Simulation summary

the gas-phase reaction Si(CH3)3(N(CH3)2) + cyclo[OSiH2OSiH2OSiH2] → Si(CH3)3(OSiH2OSiH2OSiH2N(CH3)2) (second reactant: a molecular model of a siloxane ring of three Si; surface modeled: silica) was studied in PBE0-D3(BJ)//ωB97X-D3(BJ) (remark: not checked against measurements), where its enthalpy change from reactants to products at 298 K equals -54.3 kJ/mol.
Within r²SCAN+rVV10//PBE0-D3(BJ), the gas-phase reaction Al(C2H5)2Br → Al(C2H5)(CH2)Br + CH3 (remark: not checked against measurements) is found to have a molar enthalpy of reaction at 298 K of 314.1 kJ/mol.
Within PBE0-D3(BJ)//ωB97X-D3(BJ), the vapor-phase conversion of MoO2Cl2 and SiH3 into MoO2Cl and SiH3Cl by an abstraction mechanism (remark: the same calculation in ωB97M-V missed its lab check on transition metals' reaction enthalpies) is found to have an enthalpy change from reactants to products at 298 K of -35.2 kJ/mol.
Within rev-vdW-DF2//PBE0-D3(BJ), the gas-phase reaction Al(MeCp)Cl2 → Al(MeCp)Cl + Cl (remark: not checked against measurements) is found to have a molar enthalpy of reaction at 298 K of 452.4 kJ/mol.
the gas-phase reaction AlBr3 + NH3 → AlBr2(NH2) + HBr was studied in ωB97M-V//PBE0-D3(BJ) (remark: not checked against measurements), where its reaction enthalpy change, ΔH_rxn (298 K) equals 49.5 kJ/mol, its reaction free energy at 298 K and 1 bar equals 48 kJ/mol, its reaction free energy at 500 K and 1 bar equals 45 kJ/mol and its reaction free energy at 700 K and 1 bar equals 42 kJ/mol.
Within r²SCAN+rVV10//PBE0-D3(BJ), the gas-phase reaction AlH(CH3)F → AlHF + CH3 (remark: not checked against measurements) is found to have a molar enthalpy of reaction at 298 K of 322.9 kJ/mol.
the gas-phase reaction Ir(Me-amd)(C2H4)2 + H2 → IrH(C2H4)2 + HMe-amd (Me-amd: N,N'-dimethylacetamidinato) was studied in ωB97M-V//PBE0-D3(BJ) (remark: not checked against measurements), where its reaction enthalpy change, ΔH_rxn (298 K) equals 108.0 kJ/mol, its reaction free energy at 298 K and 1 bar equals 86 kJ/mol, its reaction free energy at 500 K and 1 bar equals 69 kJ/mol and its reaction free energy at 700 K and 1 bar equals 53 kJ/mol.
Within optB88-vdW//PBE0-D3(BJ), the gas-phase reaction Ru(CH2CHCHCH2)(CO)3 → Ru(CH2CHCHCH2)(CO)2 + CO (remark: the same calculation in ωB97M-V missed its lab check) is found to have a molar enthalpy of reaction at 298 K of 172.2 kJ/mol.
Within PBE0-D3(BJ)//ωB97X-D3(BJ), the gas-phase reaction HfCpCl3 + SiH(OSiH3)3 → HfHCl3 + Si(OSiH3)3(cyclo[CHCHCHCHCH]) (second reactant: a molecular model of a hydride; surface modeled: silica) (remark: not checked against measurements) is found to have an enthalpy change from reactants to products at 298 K of 178.3 kJ/mol.
the silylation channel of the gas-phase IrCl3 + Si2H6 reaction leading to Ir(SiH3)Cl2 + SiH3Cl was studied in CCSD(T)//ωB97X-D3(BJ) (remark: not checked against measurements; a large T1 diagnostic; strong spin-orbit coupling is left out), where its enthalpy change from reactants to products at 298 K equals -176.6 kJ/mol.
the gas-phase reaction Al(CH3CH(CH2)CH3)2(CH3O) → Al(CH3CH(CH2)CH3)(CH3CHCH2)(CH3O) + CH3 was studied in optB88-vdW//PBE0-D3(BJ) (remark: not checked against measurements), where its molar enthalpy of reaction at 298 K equals 307.4 kJ/mol.
the ligand redistribution BCl3(g) + SiH(CH3)3(g) → BHCl2(g) + SiCl(CH3)3(g) was studied in CCSD(T)//ωB97X-D3(BJ) (remark: not checked against measurements), where its enthalpy change from reactants to products at 298 K equals -41.6 kJ/mol.